* AsBBa₃O₃ [P6₃/mmc]: r²SCAN+rVV10 density 4.99 g/cm³, energy above competing phases -43 meV/atom, cohesive energy 5.65 eV/atom
* Fe2TiO5 [Cmcm]: r²SCAN+U density 4.34 g/cm³, energy above competing phases 28 meV/atom [measured: density 4.406 g/cm³ (pseudobrookite, X-ray)]
* Si₂Te [Cmcm]: optB86b-vdW density 3.95 g/cm³, energy above competing phases 45 meV/atom, states at Fermi level 0.16 per eV per atom
* Al₆Cd₄O₁₃ [I4̄3m]: r²SCAN+rVV10 density 4.22 g/cm³, energy above competing phases 75 meV/atom, cohesive energy 5.40 eV/atom
* Sc4Zr3O12 [P-1]: r2SCAN meta-GGA density 4.81 g/cm³, energy above competing phases 20 meV/atom, cohesive energy 7.32 eV/atom
* GaGeTe [R-3m]: r2SCAN meta-GGA density 5.21 g/cm³, energy above competing phases -2 meV/atom, cohesive energy 3.29 eV/atom [measured: density 5.46 g/cm³ (rhombohedral, calculated from lattice parameters, X-ray)]
* Cu₂Nb₃ [I4/mmm]: r2SCAN meta-GGA density 8.61 g/cm³, energy above competing phases 49 meV/atom, cohesive energy 5.36 eV/atom, states at Fermi level 0.60 per eV per atom
* eta-diiron carbide: r2SCAN meta-GGA density 7.24 g/cm³, energy above competing phases 199 meV/atom, cohesive energy 5.45 eV/atom, states at Fermi level 0.53 per eV per atom [measured: Fe2C (phase not stated): density 7.16 g/cm³ (X-ray density)]
* O₁₅Ra₃Ta₄Ti [Pc]: r2SCAN meta-GGA density 8.68 g/cm³, energy above competing phases 8 meV/atom, cohesive energy 6.88 eV/atom
* F₅MnRb₂ [P4/mmm]: r2SCAN meta-GGA density 3.51 g/cm³, energy above competing phases -13 meV/atom
* Al₄BaF₄O₁₆Sr₁₁ [P422]: r²SCAN+rVV10 density 5.03 g/cm³, energy above competing phases 1 meV/atom, cohesive energy 5.86 eV/atom
* wurtzite-derived zinc silicon nitride: r²SCAN+rVV10 density 4.94 g/cm³, energy above competing phases -212 meV/atom, cohesive energy 5.05 eV/atom
* Ho5Pt2Te2 [Cmce]: HSE06 hybrid DFT density 10.50 g/cm³, energy above competing phases -7 meV/atom
* CsCu3TiSe4 [P21/m]: r2SCAN meta-GGA density 5.07 g/cm³, energy above competing phases -15 meV/atom, cohesive energy 3.90 eV/atom
* Ba2ZnOsO6 [Fm-3m]: r2SCAN meta-GGA density 7.85 g/cm³, energy above competing phases -14 meV/atom, cohesive energy 5.22 eV/atom, states at Fermi level 0.54 per eV per atom
* SSe₃Zr₂ [Pm]: r²SCAN+rVV10 density 5.00 g/cm³, energy above competing phases 1 meV/atom, cohesive energy 5.48 eV/atom
* Cs2MgSnTe4 [I-42m]: r2SCAN meta-GGA density 4.74 g/cm³, energy above competing phases -9 meV/atom, cohesive energy 2.87 eV/atom
* CuSb₃Zr₂ [P4̄m2]: r2SCAN meta-GGA density 7.62 g/cm³, energy above competing phases 64 meV/atom, states at Fermi level 0.45 per eV per atom
* BiMgZr [P4/nmm]: r2SCAN meta-GGA density 7.35 g/cm³, energy above competing phases -97 meV/atom, cohesive energy 3.67 eV/atom, states at Fermi level 0.24 per eV per atom
* Cd₅OS₄ [I4̄m2]: r2SCAN meta-GGA density 5.07 g/cm³, energy above competing phases 48 meV/atom, cohesive energy 2.85 eV/atom
* Co₂Si₂Zr [I4/mmm]: r2SCAN meta-GGA density 6.63 g/cm³, energy above competing phases -55 meV/atom, states at Fermi level 0.42 per eV per atom
* Er₂InNi₂ [P4/mbm]: r2SCAN meta-GGA density 9.88 g/cm³, energy above competing phases 28 meV/atom, states at Fermi level 0.56 per eV per atom
* Cu₃O₂ [R3̄m]: r2SCAN meta-GGA density 5.89 g/cm³, energy above competing phases 129 meV/atom, cohesive energy 3.96 eV/atom, states at Fermi level 0.19 per eV per atom
* perovskite O₃VY [Pnma]: r²SCAN+U density 5.53 g/cm³
* As₂Pr₃S [Immm]: r2SCAN meta-GGA density 6.18 g/cm³, energy above competing phases -6 meV/atom, states at Fermi level 0.26 per eV per atom
* NiUZn [P6̄2m]: r2SCAN meta-GGA density 11.86 g/cm³, energy above competing phases 47 meV/atom, cohesive energy 4.06 eV/atom, states at Fermi level 0.63 per eV per atom
* PdSc₄Zn₃ [P4/mmm]: r2SCAN meta-GGA density 5.47 g/cm³, energy above competing phases 0 meV/atom, cohesive energy 3.61 eV/atom, states at Fermi level 0.70 per eV per atom
* Ru₃Ta [Pm3̄m]: r2SCAN meta-GGA density 13.86 g/cm³, energy above competing phases 66 meV/atom, cohesive energy 6.89 eV/atom, states at Fermi level 1.02 per eV per atom
* Ba₈GaIn₂ [C2/m]: r2SCAN meta-GGA density 4.60 g/cm³, energy above competing phases 0 meV/atom, cohesive energy 2.52 eV/atom, states at Fermi level 0.53 per eV per atom
* NTaTi [P4/nmm]: r2SCAN meta-GGA density 10.62 g/cm³, energy above competing phases 58 meV/atom, cohesive energy 7.06 eV/atom, states at Fermi level 0.40 per eV per atom
* B₂DyRu [Pnma]: r2SCAN meta-GGA density 9.58 g/cm³, energy above competing phases -3 meV/atom, states at Fermi level 0.63 per eV per atom
* Co₂Fe₈Ga [C2/m]: r2SCAN meta-GGA density 8.15 g/cm³, energy above competing phases 32 meV/atom, cohesive energy 4.62 eV/atom